Simulation summary

Calculations on the neutral point defect Vac<sub>Ta</sub> in Cs<sub>2</sub>TaBr<sub>6</sub> [Fm-3m, #225] (pure-element reservoirs, 36-atom supercell) with MACE-MPA-0 (machine-learned potential) yield a defect formation enthalpy ΔH<sub>f</sub> of 3.5 eV. Calculations on the neutral point defect Ag<sub>i</sub> in SrAg<sub>2</sub>BiF<sub>8</sub> [P-1, #2] (pure-element reservoirs, 36-atom supercell) with OFR2 (remark: doubtful: it includes the strain energy of another functional's geometry) yield a defect formation enthalpy ΔH<sub>f</sub> of 0.5 eV. Calculations on the neutral point defect Vac<sub>N</sub> (site 3 of 6) in Ga<sub>2</sub>AlN<sub>3</sub> [Pm, #6] (pure-element reservoirs, 24-atom supercell) with GGA-PBEsol yield a defect formation enthalpy ΔH<sub>f</sub> of 3.8 eV. With PET-OMat-S (machine-learned potential), we obtain for the neutral point defect C<sub>i</sub> in Nb<sub>3</sub>Ru [Pm-3n, #223] (supercell of 32 atoms, under ruthenium-rich conditions) a defect formation enthalpy ΔH<sub>f</sub> of 1.1 eV. With r²SCAN, we obtain for the neutral point defect Vac<sub>N</sub> in SrNi<sub>2</sub>Si<sub>2</sub>N [I4/mmm, #139] (pure-element reservoirs, 30-atom supercell) a defect formation enthalpy ΔH<sub>f</sub> of 2.6 eV. Calculations on a neutral Li-on-P antisite in LiEuPSe4 [Ama2] (28-atom cell, from the pure elements) with r²SCAN yield a defect formation enthalpy ΔH<sub>f</sub> of 0.0 eV. Calculations on a neutral Se vacancy (next to 3 Cd and 3 Pb) in Pb2CdSnSe4 [R-3m] (32-atom cell, from the pure elements) with GGA-PBEsol yield a defect formation enthalpy ΔH<sub>f</sub> of 2.2 eV. With HSE, we obtain for the neutral point defect Va<sub>Ti</sub> (16-fold site) in Ti<sub>4</sub>V<sub>9</sub> [R-3m, #166] (supercell of 52 atoms, under titanium-rich conditions) (remark: doubtful: it includes the strain energy of another functional's geometry) a defect formation enthalpy ΔH<sub>f</sub> of 3.4 eV.